{"formula": "MgZn3", "sg": "P63/mmc", "xc": "GGA-PBE", "remark": "doubtful: it includes the strain energy of another functional's geometry", "ΔE_mix vs. P63/mmc Zn and P63/mmc Mg [meV per atom]": -37.74}